First-principles data

| formula | system | functional | remark | C 2p weight in the excess-electron MO of the relaxed anion [%] | Ir 5d weight in the excess-electron MO of the relaxed anion [%] | C 2s weight in the excess-electron MO of the relaxed anion [%] | residual weight of the relaxed anion's extra-electron orbital after projecting out the occupied free-atom shells [%] | rms radius of the added electron's orbital at the anion equilibrium geometry [angstrom] |
|---|---|---|---|---|---|---|---|---|
| gaseous IrCp(vtms)(CO) | name: carbonyl(cyclopentadienyl)(vinyltrimethylsilane)iridium | ωB97M-V//ωB97X-D3(BJ) | the ion is at best metastable | 45 | 36 | 9 | 6 | 2.2 |